DFT results

## h-BN (P63/mmc), vacancy of N next to interstitial H, at the measured lattice, charge 0, Cs symmetry
r²SCAN results
bond length r(H–B) in the defect centre: 1.179 Å
total spin moment m_spin: 0 μB